## Au4 Ba3 Zn2 in C2/m
r2SCAN meta-GGA results
bare intraband plasma frequency ħω_p: 4.06 eV
smallest principal Drude plasma energy ħω_p: 3.42 eV
lowest-energy plasmon: 7.29 eV
−ε′/ε″ (633 nm): 0.56
fraction of incident sunlight absorbed by an opaque specimen: 41 %
T_vis of a 10 nm film: 42 %

## Ag2 Ba1 In2 in I4/mmm
r2SCAN meta-GGA results
bare intraband plasma frequency ħω_p: 5.35 eV
smallest principal Drude plasma energy ħω_p: 3.82 eV
lowest-energy plasmon: 9.52 eV
−ε′/ε″ (633 nm): 1.4
fraction of incident sunlight absorbed by an opaque specimen: 30 %
T_vis of a 10 nm film: 42 %

## Au3 Sb2 Sn2 in C2/m
r2SCAN+rVV10 results
bare intraband plasma frequency ħω_p: 5.77 eV
smallest principal Drude plasma energy ħω_p: 4.42 eV
lowest-energy plasmon: 11.09 eV
−ε′/ε″ (633 nm): 0.51
fraction of incident sunlight absorbed by an opaque specimen: 27 %
T_vis of a 10 nm film: 16 %

## La1 Sn1 Te1 in P4/nmm
r2SCAN+rVV10 results
bare intraband plasma frequency ħω_p: 4.60 eV
smallest principal Drude plasma energy ħω_p: 2.31 eV
lowest-energy plasmon: 14.56 eV
fraction of incident sunlight absorbed by an opaque specimen: 52 %
T_vis of a 10 nm film: 53 %
spectral width of the hyperbolic regime: 0.50 eV

## C1 La3 S2 in C2/c
r2SCAN meta-GGA results
bare intraband plasma frequency ħω_p: 3.39 eV
smallest principal Drude plasma energy ħω_p: 3.25 eV
lowest-energy plasmon: 11.99 eV
fraction of incident sunlight absorbed by an opaque specimen: 67 %
T_vis of a 10 nm film: 60 %
spectral width of the hyperbolic regime: 0.00 eV

## Ga1 Mg4 Zn3 in R-3m
r2SCAN meta-GGA results
bare intraband plasma frequency ħω_p: 8.61 eV
smallest principal Drude plasma energy ħω_p: 8.55 eV
lowest-energy plasmon: 12.34 eV
−ε′/ε″ (633 nm): 3.4
fraction of incident sunlight absorbed by an opaque specimen: 14 %
T_vis of a 10 nm film: 29 %

## In2 Ir1 Mg6 in Immm
r2SCAN meta-GGA results
bare intraband plasma frequency ħω_p: 5.00 eV
smallest principal Drude plasma energy ħω_p: 4.57 eV
lowest-energy plasmon: 11.76 eV
−ε′/ε″ (633 nm): 0.03
fraction of incident sunlight absorbed by an opaque specimen: 35 %
T_vis of a 10 nm film: 17 %

## Al3 Ni3 Sc1 Zr2 in Amm2
r2SCAN meta-GGA results
bare intraband plasma frequency ħω_p: 3.45 eV
smallest principal Drude plasma energy ħω_p: 2.14 eV
lowest-energy plasmon: 16.09 eV
fraction of incident sunlight absorbed by an opaque specimen: 43 %
T_vis of a 10 nm film: 17 %
spectral width of the hyperbolic regime: 0.23 eV

## ZrMoN2 in Pnma
r2SCAN meta-GGA results
bare intraband plasma frequency ħω_p: 2.84 eV
smallest principal Drude plasma energy ħω_p: 2.54 eV
lowest-energy plasmon: 14.99 eV
fraction of incident sunlight absorbed by an opaque specimen: 54 %
T_vis of a 10 nm film: 26 %
spectral width of the hyperbolic regime: 0.00 eV

## SrCaRu2Ge2 in P4mm
r2SCAN meta-GGA results
bare intraband plasma frequency ħω_p: 1.77 eV
smallest principal Drude plasma energy ħω_p: 0.88 eV
lowest-energy plasmon: 13.98 eV
fraction of incident sunlight absorbed by an opaque specimen: 52 %
T_vis of a 10 nm film: 34 %
spectral width of the hyperbolic regime: 0.00 eV

## Al4 Ge1 La2 Pd3 in P-4m2
r2SCAN meta-GGA results
bare intraband plasma frequency ħω_p: 3.98 eV
smallest principal Drude plasma energy ħω_p: 2.22 eV
lowest-energy plasmon: 13.24 eV
−ε′/ε″ (633 nm): 0.19
fraction of incident sunlight absorbed by an opaque specimen: 39 %
T_vis of a 10 nm film: 26 %

## Fe4 Rh1 W1 in F-43m
r2SCAN meta-GGA results
bare intraband plasma frequency ħω_p: 3.19 eV
lowest-energy plasmon: 9.90 eV
−ε′/ε″ (633 nm): 0.02
fraction of incident sunlight absorbed by an opaque specimen: 37 %
T_vis of a 10 nm film: 13 %
absorptive part ε2 of the interband dielectric function averaged from 800 to 2500 nm: 61